With r2SCAN+U, we obtain for Bi2NiMnO6 (P2_1/c, monoclinic) (remark: without LO-TO splitting) a highest optical phonon frequency at Γ of 609 cm-1. Calculations on AgSc(CO3)2 (C2/c, monoclinic) with r2SCAN (remark: without LO-TO splitting) yield a highest optical phonon frequency at Γ of 1567 cm-1. Calculations on CuCoHfS4 (Imma, orthorhombic) with r2SCAN (remark: has imaginary modes; without LO-TO splitting) yield a highest optical phonon frequency at Γ of 413 cm-1. Calculations on Fe2C2N3H3F5 (C2/c, monoclinic) with r2SCAN+U (remark: without LO-TO splitting) yield a highest optical phonon frequency at Γ of 3425 cm-1. Calculations on CaFe3Ti4O12 (Im-3) with r2SCAN+U (remark: has imaginary modes; without LO-TO splitting) yield a highest optical phonon frequency at Γ of 748 cm-1. With r2SCAN, we obtain for SrLaIrO6 (P-31c, trigonal) (remark: has imaginary modes; without LO-TO splitting) a highest optical phonon frequency at Γ of 729 cm-1. Calculations on Mg2AlTaN4 (Pmn21) with r2SCAN (remark: without LO-TO splitting) yield a highest optical phonon frequency at Γ of 848 cm-1. With r2SCAN+U, we obtain for MnTa3(PO4)6 (P1, triclinic) (remark: without LO-TO splitting) a highest optical phonon frequency at Γ of 1292 cm-1. With r2SCAN+U, we obtain for Sr4AlMoO8 (Cmmm, orthorhombic) (remark: has imaginary modes; without LO-TO splitting) a highest optical phonon frequency at Γ of 835 cm-1. Calculations on ZnBeS2 (P-4m2) with r2SCAN (remark: without LO-TO splitting) yield a highest optical phonon frequency at Γ of 562 cm-1. With r2SCAN, we obtain for Ti5TaC6 (C2/m, monoclinic) (remark: without LO-TO splitting) a highest optical phonon frequency at Γ of 765 cm-1. With r2SCAN+rVV10, we obtain for CaYAsSe (R3m, rhombohedral) (remark: without LO-TO splitting) a highest optical phonon frequency at Γ of 237 cm-1. With r2SCAN, we obtain for SrCaZnN2 (I4mm, tetragonal) (remark: without LO-TO splitting) a highest optical phonon frequency at Γ of 693 cm-1. With r2SCAN, we obtain for Zn2GeSe4 (I-4, tetragonal) (remark: without LO-TO splitting) a highest optical phonon frequency at Γ of 285 cm-1. With r2SCAN, we obtain for wurtz-kesterite Li2ZnGeSe4 (remark: without LO-TO splitting) a highest optical phonon frequency at Γ of 361 cm-1. With r2SCAN+rVV10, we obtain for elpasolite Cs2KScCl6 (remark: has imaginary modes; without LO-TO splitting) a highest optical phonon frequency at Γ of 313 cm-1.